According to the study of a defect (r2SCAN, against HSE06's band edges), a Cl atom occupying an O lattice site in orthorhombic Sc2YSbO7 [Cmcm] has a defect formation energy E_f (EF at midgap, most favorable chemical potentials) of 2.78 eV.
At the DFT (r2SCAN) level, rhombohedral Cu2Ti3C2 [R-3m] shows an average volume per atom of 12.2 Å³/atom.
According to DFT (r2SCAN), CuMg4Zn12Be2AlTe20 [I-4] has an E_form of -0.62 eV per atom.
At the DFT (r2SCAN) level, Ti3Te2O12 [P-31c] shows an E_form of -2.15 eV per atom.
According to r2SCAN+rVV10, the (001) surface of HfSe2Cl2 [C2/m] has a valence band maximum below the vacuum level of 5.95 eV.
According to G0W0@r2SCAN, Ag2Au3Sc5O10 [C2/m] (start: r²SCAN) has a lowest direct Eg^QP (G0W0 from r2SCAN) of 3.86 eV and a lowest direct bandgap relative to the fundamental bandgap (one-shot GW from r2SCAN) of 0.36 eV.
According to DFT (r2SCAN), the (112) surface of V5B6 [I41/amd] has a γ_surf of 3.31 J m⁻².
At the DFT (r2SCAN) level, a (0 1 0)-oriented monoclinic CdMgAgTlSe4 surface [Pc] shows a γ_surf of 0.31 J m⁻².
At the DFT (r2SCAN) level, hexagonal Hg3Hf5N3 [P63mc] shows an average volume per atom of 16.0 Å³/atom.
At the DFT (r2SCAN) level, orthorhombic Al2HgTe4 [Pmn21] shows an average volume per atom of 32.8 Å³/atom.
At the DFT (r2SCAN) level, Hf32C31 [Pm-3m] shows a magnetic moment of 0.00 Bohr magnetons per atom.
At the DFT (r2SCAN) level, rhombohedral ReSi3P3 [R3m] shows an E_form of -0.16 eV per atom.
According to hybrid DFT (HSE06), monoclinic Re2Ti5O14 [P21/c] has a calculated electronic band gap of 1.61 eV.
At the r2SCAN+rVV10 level, a (0001)-oriented trigonal Hf2N2Te surface [P-3m1] shows a γ_surf of 0.89 J m⁻².
At the DFT (r2SCAN) level, a (2 1 1)-oriented monoclinic PbAg2O2 surface [C2/c] shows a γ_surf of 0.46 J m⁻².
According to a learned potential, on slabs that it relaxed and DFT didn't, SnGe6As2 [P-3m1] has a Wulff-averaged surface energy from slabs optimized by a machine learning interatomic potential without DFT relaxation of 0.17 J m⁻², an area fraction of the dominant facet family in the Wulff shape (MLIP-relaxed slabs, no DFT relaxation) of 84 %, a flatness of the Wulff polyhedron based on surface slabs relaxed only with a machine-learned force field of 9.65, an elongation of the equilibrium crystal shape from slabs relaxed with a machine-learned potential rather than DFT of 1 and a Wulff shape sphericity (MLIP-relaxed slabs, no DFT relaxation) of 0.45.
According to DFT (r2SCAN), Li2GeSe3 [Cmc21] has a modulus of elasticity in shear of 14 GPa and a Young's modulus of 36 GPa.
According to DFT (r2SCAN), triclinic Ti5ZrN5 [P1] has a crystal density of 5.59 g/cc, an E_coh of 6.63 eV per atom and an electronic DOS g(EF) of 0.433 per eV per atom.
At the hybrid DFT (HSE06) level, orthorhombic SnMgF4 [Pnna] shows a calculated lowest direct bandgap of 3.94 eV and a calculated energy gap including spin-orbit interaction of 3.92 eV.
At the DFT (PBEsol) level, monoclinic Ga16PtCa7Se16S16 [P2] shows an E_form of -0.98 eV per atom.
At the r2SCAN, without spin-orbit coupling, over all directions level, ZnBeS2 [I-42d] shows an effective mass of electrons of 0.41 m_0.
At the r2SCAN+rVV10 level, rhombohedral BiNaTe2 [R-3m] shows a calculated lowest direct bandgap of 1.65 eV.
At the r2SCAN+rVV10 level, Ba2InAs2F [P212121] shows an average volume per atom of 27.6 Å³/atom.
According to DFT (r2SCAN), tetragonal Al5Y2LaO12 [I41/acd] has a magnetic moment of 0.00 Bohr magnetons per atom.
According to DFT (r2SCAN), rhombohedral Al4Hf2C5 [R-3m] has an average volume per atom of 11.8 Å³/atom.
At the DFT (r2SCAN) level, tetragonal ordered NiGa0.25Al0.75 [P4/mmm] shows an average volume per atom of 11.7 Å³/atom.
According to DFT (r2SCAN), cubic SnAl12Sr8O24 [Pm-3m] has an E_form of -3.16 eV per atom.
According to r2SCAN+rVV10, trigonal Mo2HgTe4 [P-3m1] has an E_form of -0.24 eV per atom.
At the DFT (r2SCAN) level, tetragonal Ir3RuMn2 [P4/mmm] shows a largest atomic magnetic moment of 3.50 Bohr magnetons, a magnetization of 0.00 T, a modulus of the electron spin polarization P(EF) of 0.00 % and an energy by which FM order is favored over the best competing order of -349 meV per magnetic atom.
At the DFT (r2SCAN) level, the (111) surface of Gd4NiHf2O12 [P-1] (on: anion) shows an E_ads(H) on an anion of -2.59 eV.
At the hybrid DFT (HSE06) level, triclinic CrBi30GdSe40S8 [P1] shows a calculated electronic band gap of 0.70 eV.
At the the RPA on formation and cohesion (on r2SCAN's orbitals) level, orthorhombic B3As2P [Cmc21] shows a formation energy in the random phase approximation of -0.26 eV per atom and a cohesive energy in the random-phase approximation of 4.55 eV per atom.